Computed values

Q: What does r²SCAN+rVV10 give for SiF₄(ads) on bare monoclinic-phase HfO₂(-111) (intact molecule, surface coverage 0.76 nm^-2) (remark: not checked against measurements; at best metastable, as a reacted form is lower in r2SCAN+rVV10)?
A: The adsorption energy E_ads (negative = exothermic) is -2.07 eV.

Task: estimate the r²SCAN+rVV10//rev-vdW-DF2 result for F* on Rh(211) (remark: the same calculation in rev-vdW-DF2 missed its lab check; the slab's lower magnetic state isn't used).
Answer: E_ads (negative if bound) -4.25 eV and formation energy relative to HF(g) and H₂(g) -0.58 eV

Q: What does RPA@PBEsol//r²SCAN+rVV10 give for HCl on hydroxylated hexagonal La₂O₃(0001) at 10.0 OH nm⁻² (intact molecule, surface coverage 0.83 nm^-2) (remark: not checked against measurements; one of several forms of this termination; the surface is metastable, as it has a lower form; at best metastable, as a reacted form is lower in r2SCAN+rVV10)?
A: The adsorption energy E_ads (negative = exothermic) is -0.10 eV.

Task: estimate the HSE06-D3//r²SCAN+rVV10 result for AsH2(tBu) adsorbed on α-cristobalite SiO2(101) with 4.9 single silanols per nm² (coverage 0.61 per nm², intact) (remark: the same calculation in r2SCAN+rVV10 missed its lab check).
Answer: adsorption energy E_ads (negative = exothermic) -0.64 eV

Q: What does rev-vdW-DF2 give for HCHO adsorbed on the (110) facet of Al₃Ta with Al as the terminating layer (remark: this method missed its lab check)?
A: The E_ads (negative if bound) is -1.63 eV and the energy of formation from CH₄(g), H₂O(g) and H₂(g) is 0.71 eV.

Task: estimate the RPBE-D3//r²SCAN+rVV10 result for 1,2,4-triazole adsorbed on hydroxylated α-Al2O3(0001), with 15.3 bridging OH per nm² (intact molecule, surface coverage 0.73 nm^-2) (remark: not checked against measurements).
Answer: adsorption energy E_ads (negative = exothermic) -0.82 eV

Q: What does r²SCAN+rVV10 give for Ti(NMe2)4 adsorbed on Si(100)-(2×1), with one F on each dimer atom (coverage 0.85 per nm², intact) (remark: not checked against measurements; partly dissociated, with a bond stretched by over 18%; at best metastable, as a reacted form is lower in r2SCAN+rVV10)?
A: The adsorption energy E_ads (negative = exothermic) is -1.33 eV.

Task: estimate the RPBE-D3//r²SCAN+rVV10 result for EtCOOH adsorbed on 4H-SiC(0001), with one OH on each top Si atom (coverage 1.02 per nm², intact) (remark: not checked against measurements; an idealized termination).
Answer: adsorption energy E_ads (negative = exothermic) -0.52 eV

Task: estimate the r²SCAN+rVV10//rev-vdW-DF2 result for IrH(PF₃)₄ on the Si-terminated IrSi(011) surface (axes b < a < c) (remark: the same calculation in rev-vdW-DF2 missed its lab check).
Answer: E_ads (negative if bound) -1.25 eV and formation energy referenced to solid Ir and gas-phase HF, PH₃ and H₂ -9.88 eV

Q: What does rev-vdW-DF2//r²SCAN+rVV10 give for atomic F/InP(110), clean surface (surface coverage 0.68 /nm²) (remark: the same calculation in r2SCAN+rVV10 missed its lab check)?
A: The adsorption energy E_ads (negative = exothermic) is -3.50 eV and the adsorption energy referenced to half a gas-phase F₂ molecule is -2.32 eV.

Q: What does rev-vdW-DF2 give for MoOCl3 adsorbed on Si-terminated tetragonal MoSi2(112) precovered with 12.1 O per nm² (1.24 nm² cell) (remark: this method missed its lab check on clean surfaces; the surface itself rearranges; it may split as it lands; the layer has a lower arrangement that the search missed; may include a further rebuilding of the surface)?
A: The E_ads (negative if bound) is -0.61 eV.

Task: estimate the r²SCAN+rVV10 result for SiCl₄ on an otherwise clean Cu(110) surface (intact molecule, surface coverage 0.93 nm^-2) (remark: this method missed its lab check; at best metastable, as a reacted form is lower in r2SCAN+rVV10).
Answer: adsorption energy E_ads (negative = exothermic) -0.64 eV

Task: estimate the RPBE-D3//r²SCAN+rVV10 result for N2 adsorbed on bare GaN(10-10) (coverage 1.01 per nm², intact) (remark: not checked against measurements).
Answer: adsorption energy E_ads (negative = exothermic) -0.17 eV

Task: estimate the rev-vdW-DF2//r²SCAN+rVV10 result for Ta(NMe2)5 adsorbed on β-Si3N4(0001) with 6.0 NH2 and 6.0 NH per nm² (coverage 0.67 per nm², intact) (remark: not checked against measurements).
Answer: adsorption energy E_ads (negative = exothermic) -0.59 eV

Q: What does rev-vdW-DF2 give for Ni(tmeda)Cl2 adsorbed on Ni/Si-terminated NiSi(111) (tmeda: tetramethylethylenediamine) (remark: this method missed its lab check)?
A: The E_ads (negative if bound) is -2.21 eV and the E_form (ref. Ni(s), CH₄(g), NH₃(g), HCl(g), H₂(g)) is 2.89 eV.

Q: What does optB88-vdW give for hexafluoroacetylacetone (enol) adsorbed on bare C54-TiSi2(001) (intact molecule, surface coverage 0.64 nm^-2) (remark: not checked against measurements; the thin slab distorts; the surface is metastable, as it has a lower form)?
A: The adsorption energy E_ads (negative = exothermic) is -3.25 eV.

Task: estimate the rev-vdW-DF2 result for SiMe3(OH) adsorbed on bare Ir(111) (intact molecule, surface coverage 0.98 nm^-2) (remark: the same calculation in r2SCAN+rVV10 missed its lab check).
Answer: adsorption energy E_ads (negative = exothermic) -0.79 eV

Task: estimate the optB88-vdW//rev-vdW-DF2 result for SiO adsorbed on Al/Sc-terminated Al3Sc(111) (remark: the same calculation in rev-vdW-DF2 missed its lab check).
Answer: E_ads (negative if bound) -2.60 eV and energy of formation from H₂O(g), SiH₄(g) and H₂(g) -1.37 eV

Q: What does rev-vdW-DF2 give for GeH₄ on TiN(111) terminated by a complete O layer in the following N positions, with H on one third of the O (intact molecule, surface coverage 1.08 nm^-2) (remark: not checked against measurements; an idealized termination)?
A: The adsorption energy E_ads (negative = exothermic) is -0.27 eV.

Task: estimate the optB88-vdW//rev-vdW-DF2 result for Ni(acac)2 adsorbed on Al/Ni-terminated NiAl(110) precovered with 12.2 Al per nm² (1.64 nm² cell, acac: acetylacetonate) (remark: the same calculation in rev-vdW-DF2 missed its lab check on clean surfaces; an adsorbed state may be short-lived).
Answer: E_ads (negative if bound) -3.53 eV

Task: estimate the RPBE//rev-vdW-DF2 result for CO adsorbed on Mo(110) precovered with 8.0 O per nm² (1.12 nm² cell) (remark: the same calculation in rev-vdW-DF2 missed its lab check on clean surfaces).
Answer: E_ads (negative if bound) -0.99 eV and change in adsorption energy relative to the clean surface (positive = weaker binding) 0.46 eV

Task: estimate the ωB97M-V//r²SCAN+rVV10 result for Si(nPr)Cl3 adsorbed on hydroxylated anatase TiO2(001), with 4.7 terminal OH per nm² (intact molecule, surface coverage 0.78 nm^-2) (remark: not checked against measurements; the real surface's reconstruction is left out).
Answer: adsorption energy E_ads (negative = exothermic) -0.85 eV

Task: estimate the ωB97M-V//r²SCAN+rVV10 result for HCl bound to hydroxylated bixbyite-phase In₂O₃(111), areal density of bridging OH 3.4/nm² (intact molecule, surface coverage 0.56 nm^-2) (remark: not checked against measurements; at best metastable, as a reacted form is lower in r2SCAN+rVV10).
Answer: adsorption energy E_ads (negative = exothermic) -0.25 eV

Task: estimate the rev-vdW-DF2 result for cyclo[CH(SiH3)CHCHCHCH] adsorbed on Co/Si-terminated CoSi2(110) (remark: this method missed its lab check).
Answer: E_ads (negative if bound) -1.42 eV and energy of formation from SiH₄(g), CH₄(g) and H₂(g) 4.57 eV